La-Pd-Al compound La<sub>4</sub>Pd<sub>3</sub>Al (space group #25)
functional: r²SCAN
density of states at the Fermi level: 0.77 per eV per atom

Sc-Mg-Bi compound ScMgBi<sub>2</sub> (space group #160)
functional: r2SCAN+rVV10
ρλ figure of merit along the worst transport axis: 26.6 ×10⁻¹⁶ Ω m²

GdMo<sub>2</sub>SbO<sub>9</sub> (space group #15)
functional: r2SCAN shifted to the HSE06 gap
n(0): 2.04
electronic dielectric constant: 4.16
real part of the complex refractive index at 589 nm: 2.10
long-wavelength refractive-index anisotropy: 0.032
double refraction for 589 nm light: 0.037
Abbe no.: 24

Ta-Pd-Pt compound Ta<sub>2</sub>PdPt<sub>6</sub> (space group #12)
functional: r²SCAN
ħω_p (intraband, unscreened): 3.26 eV
lowest principal unscreened plasma frequency: 2.99 eV
solar absorptivity of the opaque material: 40 %
luminous transmittance of a 10 nm thick film: 16 %
width of the hyperbolic region: 0.00 eV
⟨ε<sub>2</sub>^inter⟩ (800–2500 nm): 47